Q: What does rVV10 give for C5FeO5 (space group C2/c) ((001)-plane biaxial strain: +2%, cell clamped out of plane)?
A: The effective mass of electrons is 4.70 m₀.

Task: estimate the mBJ result for Hg2Cd3S3Se2 (space group Imm2).
Answer: effective mass of electrons 0.16 m₀

Q: What does rVV10 give for C6H3I2NO3 (space group P-1) (remark: doubtful)?
A: The effective mass of electrons is 3.63 m₀.

Q: What does r²SCAN give for SrCaIn2Al2Te8 (space group P422)?
A: The effective mass of electrons is 0.23 m₀.

Q: What does HSE06+D3(BJ) give for CCl3F (space group Pnma) (remark: doubtful)?
A: The effective mass of electrons is 3.56 m₀.

Task: estimate the r²SCAN result for AuCuO (space group P21/m).
Answer: effective mass of electrons 1.50 m₀

Task: estimate the GGA-PBEsol result for brookite TiO2.
Answer: effective mass of electrons 1.42 m₀
Measurements on TiO2 (anatase, I41/amd) find an electron mass of 1 m_e (smallest effective mass, slightly oxygen-deficient).

Task: estimate the HSE result for NaGeBiTe3 (space group P3m1) (+1% strain applied along the [0001] axis).
Answer: effective mass of electrons 0.18 m₀

Q: What does r2SCAN+rVV10+SOC give for K2Li2HfS4 (potassium lithium hafnium sulfide) (space group C2/m) (remark: doubtful)?
A: The effective mass of electrons is 0.55 m₀.

Q: What does rev-vdW-DF2 give for Zr3SSe5 (space group Cm) (remark: doubtful: the gap is so narrow that the bands may be inverted)?
A: The effective mass of electrons is 0.45 m₀.

Task: estimate the GGA-PBEsol result for arsenopyrite-type IrN2 ((100)-plane biaxial strain: -2.25%, cell clamped out of plane).
Answer: effective mass of electrons 1.53 m₀

Q: What does MS1 give for Ge2ZrTiO6 (space group Pm)?
A: The effective mass of electrons is 1.45 m₀.